First-principles data

We ran PET-OMat-S (machine-learned potential) on Hf$_{3}$TiPt$_{6}$ [Amm2] (biaxial ε$_{∥}$ = -0.5%, (001) plane) and found that its volume is 17 Å³ per atom.